Computed values

thermal ALD of IrAl on Al/Ir-terminated IrAl(110) from Ir(EtCp)(cod), then AlH3(N(CH3)3) (doses: 10 Pa for 2 s then 100 Pa for 10 s, with 5 s purges, cod: 1,5-cyclooctadiene) was studied in a mean-field microkinetic model on optB88-vdW//rev-vdW-DF2 (worse than guessing on published processes) (remark: this model missed its lab check; the model has no sink for the precursor's carbon, so any that stays limits growth; the cycles deposit an excess of the co-reactant's metal, with solid AlN favoured; the co-reactant alone keeps depositing its own metal), where its net Ir growth per cycle (300 °C) equals 0.00 atoms/nm².
Within a mean-field microkinetic model on r2SCAN+rVV10//rev-vdW-DF2 (worse than guessing on published processes), Ir growth on Ir(100) by thermal ALD with alternating pulses of Ir(Cp)(COD) and H2 (doses: 10 Pa for 2 s then 100 Pa for 10 s, with 5 s purges, cod: 1,5-cyclooctadiene) (remark: this model missed its lab check; the model has no sink for the precursor's carbon, so any that stays limits growth; no growth of Ir; that may be false, as this functional puts deposition too far uphill) is found to have a net Ir growth per cycle (100 °C) of 0.00 atoms/nm² and a net Ir growth per cycle (200 °C) of 0.00 atoms/nm².
thermal atomic layer deposition of IrSi on the silicon-terminated (011) surface of IrSi (lattice parameters b < a < c) from Ir(Me-amd)(CO)2 followed by SiH2Cl2 (doses: 10 Pa for 2 s then 100 Pa for 10 s, with 5 s purges, Me-amd: N,N'-dimethylacetamidinate) was studied in a mean-field microkinetic model on rev-vdW-DF2 (worse than guessing on published processes) (remark: this model missed its lab check; growth from the precursor alone may be false; the precursor already loosens a ligand as it lands; the model has no sink for the precursor's carbon, so any that stays limits growth; unlimited, CVD-like growth from an endless supply of gas, with solid C favoured), where its net Ir growth per cycle (200 °C) equals 0.16 atoms/nm² and its net Si growth per cycle (200 °C) equals 0.16 atoms/nm².